First-principles data

formula	system	functional	remark	energy relative to the separated atoms at R = 0.3 Å [eV]	energy relative to the separated atoms at R = 0.35 Å [eV]	energy relative to the separated atoms at R = 0.4 Å [eV]	energy relative to the separated atoms at R = 0.45 Å [eV]	energy relative to the separated atoms at R = 0.5 Å [eV]	energy relative to the separated atoms at R = 0.6 Å [eV]
isolated neutral He–Y atom pair	state: lowest found, energy reference: free atoms	scalar-relativistic MP2	not checked against measurements	705.8	511.1	377.8	281.9	212.4	125.1